According to r2SCAN, the (3-2-12) surface of CrSn3Ge3Te7 (space group R3) has a surface formation energy of 0.23 J/m^2.
At the HSE06 level, NaSr(BF4)(SO4) (space group Pmmn, orthorhombic) shows a volume of 13.7 A^3/atom.
At the r²SCAN+rVV10 level, ordered Hf1.5Zr1.5O5Se (space group P21/c, monoclinic) shows a net magnetization of 0.00 μ_B/atom.
At the r²SCAN+U level, Cu2Sc2O5 (space group Pna21, orthorhombic) shows a bulk elastic modulus of 156 GPa.
According to r²SCAN+rVV10, the FeB-type lanthanum monosilicide(101) surface (space group Pnma, orthorhombic) has a work function of 2.63 eV.
According to r2SCAN, Ag12RuO4(PO4)3 (space group F222) has a mass per unit volume of 6.52 g/cm³ and a cohesive energy of 4.01 eV atom⁻¹.
According to HSE06, KAlSiO4 (space group I-4, tetragonal) has a calculated E_g of 6.45 eV.
At the r2SCAN level, Hf3GeO8 (space group I-42m, tetragonal) shows a mass per unit volume of 9.45 g/cm³, a formation energy with respect to competing phases of 14 meV per atom and a cohesive energy of 7.12 eV atom⁻¹.
At the r2SCAN level, the (001) surface of Zr6Ge2Si9P (space group P-1) shows an E_ad of H using r²SCAN of 0.16 eV, an E_ad of S using r²SCAN of -1.10 eV and a hydrogen adsorption energy minus sulfur adsorption energy with the r2SCAN meta-GGA functional of 1.26 eV.
According to HSE06, K3SeF (space group Pnma) has a heat of formation of -1.82 eV atom⁻¹.
At the optB86b-vdW level, Sr3In8SiI32 (space group C2/m, monoclinic) shows a volume of 43.7 A^3/atom.
According to r²SCAN+rVV10, the Ag3SbTe4(110) surface (space group C2/m, monoclinic) has a work function of 4.96 eV.
At the HSE06 level, WTeSe (space group P-6m2, hexagonal) shows a calculated E_g of 0.88 eV.
At the r²SCAN+rVV10 level, AgCuInGaSe4 (space group I-4, tetragonal) shows a calculated minimum direct band gap of 0.33 eV.
According to r2SCAN, ScZr2N (space group R3m) has a bulk elastic modulus of 123 GPa.
At the r2SCAN level, EuHf6WO16 (space group P1) shows a mass per unit volume of 9.52 g/cm³, a formation energy with respect to competing phases of 69 meV per atom and a cohesive energy of 7.41 eV atom⁻¹.